Computed values

crystal & case & functional & result \\
\hline
gaseous TaF5(OH2) & name: aquapentafluorotantalum & ωB97M-V//ωB97X-D3(BJ) & F 2p share of the orbital emptied by vertical ionization 91 %; O 2p share of the orbital emptied by vertical ionization 9 %; root-mean-square radius of the orbital emptied by vertical ionization 1.9 Å \\
gaseous XeF4 & name: xenon tetrafluoride & ωB97M-V//ωB97X-D3(BJ) & F 2p share of the orbital emptied by vertical ionization 59 %; Xe 5p share of the orbital emptied by vertical ionization 38 %; root-mean-square radius of the orbital emptied by vertical ionization 1.8 Å \\
gaseous SeF6 & name: selenium hexafluoride & ωB97M-V//ωB97X-D3(BJ) & F 2p share of the orbital emptied by vertical ionization 100 %; root-mean-square radius of the orbital emptied by vertical ionization 1.8 Å \\
gaseous C5F12 & name: perfluoropentane & ωB97M-V//ωB97X-D3(BJ) & F 2p share of the orbital emptied by vertical ionization 57 %; C 2p share of the orbital emptied by vertical ionization 37 %; root-mean-square radius of the orbital emptied by vertical ionization 2.1 Å \\